Calculated properties

- H-covered InN(0001) surface with (2×2) periodicity and N adatoms, reaction NH2(g) + H* → NH3(g) (abstraction by a radical) at a surface N adatom, cell cross-section 1.30 nm² parallel to the surface: r²SCAN+rVV10 (remark: not checked against measurements) E_rxn (separated products vs. separated reactants) -0.05 eV, reaction energy to the adsorbed product state, referenced to the separated reactants, before desorption -0.91 eV, product desorption energy 0.85 eV
- clean monoclinic HfO2(001) surface, surface Hf atom (bonded to 4 O, and to N of the adsorbate; 1.0 Å below the adsorbate-free surface's top heavy atom) beside reacted SiH(NMe2)3 (split into C4H13N2Si (on Hf and O) and C2H6N (on Hf)), adsorbed at an areal density of 0.95/nm²: r²SCAN ΔSCF on r²SCAN+rVV10 geometries (remark: its lab check passed, but had no case like this; the surface is metastable, as it has a lower form; its calibration, in a metal, may not carry over; other products may be lower; less sure for a transition metal in a compound) binding energy E_b of the hafnium 4f7/2 level with respect to the vacuum level of the surface without adsorbates (calibrated to one measured line) 21.87 eV
- GaN (gallium nitride), substitutional magnesium impurity at the gallium site complexed with a substitutional zinc impurity at the gallium site, total magnetization (μB): 1 for q = -1, 0 for q = -2: HISS (remark: the pair isn't bound at some charges) ΔQ (-1/-2) 1.91 amu^½ Å, largest atom displacement on changing charge state, -1/-2 0.15 angstrom
- Al at the Σ5 (310)[001] symmetric tilt grain boundary in bcc W, substituting for W, 1.26 solute atoms per nm²: r²SCAN + Landauer transport (remark: this method missed its lab check on pure metals' clean boundaries; may not be converged) increase in resistance-area product over the clean boundary 0.16 fΩ m², RA product 1.30 fΩ m², average probability of electron reflection 53.0 %, Landauer conductance divided by cross-sectional area 0.4088 ×10¹⁵ S/m²
- β-Si3N4(0001) (NH2: 6.0 nm⁻², NH: 6.0 nm⁻²), band of the rock of NH2 bonded to Si (mixed with the motion of the slab's own bonds; 7 modes per cell) at the reacting site before the step N-H* + HfI4 → N-HfI3* + HI, cell covering 1.5 square nanometres: rev-vdW-DF2 (remark: such values missed their lab check in r2SCAN+rVV10) intensity-weighted mean harmonic frequency 864 cm^-1
- SiBr3I(ads) → SiBr3(ads) + I(ads) on Si-terminated Mo5Si3(110): harmonic transition-state theory on r²SCAN+rVV10//rev-vdW-DF2 (remark: the same calculation in rev-vdW-DF2 missed its lab check on barriers; DFT didn't follow the whole path) log₁₀ of the forward rate constant k_f (s⁻¹) at 200 °C 10.6, log₁₀ of the forward rate constant k_f (s⁻¹) at 300 °C 11.0, log₁₀ of the forward rate constant k_f (s⁻¹) at 400 °C 11.2, base-10 logarithm of the per-site reverse rate constant in s⁻¹ at 300 °C and unit coverages -4.6, log10 of the reaction probability per gas-surface collision at 300 °C -0.2
- the reaction SiH2I2* → SiHI2* + H* on Si-terminated tetragonal MoSi2(112) precovered with 3.6 (Cp) per nm², 1.65 nm² cell: RPBE//rev-vdW-DF2 (remark: the layer rearranges into a higher form than its reference, and a lower one may exist; the search may have missed a lower arrangement of the layer; the barrier may be too low, as DFT didn't follow the whole path; the reactant is unbound in this method, so this means little) forward barrier E_a,fwd, referenced to the adsorbed reactant 2.06 eV
- Ni3Al (trinickel aluminide) in Pm-3m, randomly distributed O interstitials, 12.0 defects per 100 lattice sites, initialized ferromagnetically: DFT-PBEsol (remark: any ferromagnetism of this host is weak, and may not be real) mean absolute local magnetic moment 0.08 Bohr magnetons, maximum absolute atomic magnetic moment 0.55 Bohr magnetons
- near-interface Si dangling bond with three Si back-bonds at Al2O3/Si(001), 0.5 Å into the Si from interface 2, the lower (001) face of Si against Al2O3, total charge +1, reaction: Si-H → bare Si + H in a nearby bond: r²SCAN + transition-state theory with a kT/h prefactor (remark: one path at one site in one model; the same calculation in HSE06 missed its lab check) log10 of the ZPE-corrected reverse rate constant in s⁻¹ at 125 °C 5.5, log10 of the ZPE-corrected reverse rate constant in s⁻¹ at 400 °C 8.8
- H diffusion along the coincidence interface of Mo(001) with TiN(001), matched at 8:9 surface cells, rotated by 45°, TiN strained by -0.7% and -0.7%: DFT-r2SCAN (remark: this method missed its lab check; an idealized interface) energy barrier for interstitial hydrogen migration parallel to [010] 0.50 eV, energy barrier for interstitial hydrogen migration parallel to [-100] 0.50 eV
- amorphous phase of In-Ga-Zn-O with 3:2:1 cation stoichiometry, Ga atom (bonded to 6 O; 3.04 Å from the defect) at interstitial H (charge +1; as a hydroxyl; nearest metals In at 2.4 Å, In at 2.6 Å, Ga at 3.0 Å, In at 3.1 Å and In at 3.3 Å): DFT-r2SCAN (remark: such values missed their lab check; a learned potential made the glass) ⁷¹Ga quadrupolar coupling constant C_Q -17.2 MHz, quadrupole asymmetry parameter η 0.89
- β-gallium oxide in C2/m, substitutional lithium impurity at the gallium site complexed with an oxygen-site vacancy, charge +2, spin 1, on the Ga site with 4 O at a mean 1.84 Å and the O site with 3 Ga at a mean 1.91 Å, about Cs symmetry, nucleus: Ga with 6 O at 1.92 to 2.06 Å, 2.02 Å from the atom with the most spin, mean of 2 alike: PBEsol on HSE06 geometries (remark: the isotropic part lacks core polarization) isotropic hyperfine parameter a(⁶⁹Ga) -27.3 MHz, ⁶⁹Ga anisotropic hyperfine parameter b (A∥ = a + 2b) -0.25 MHz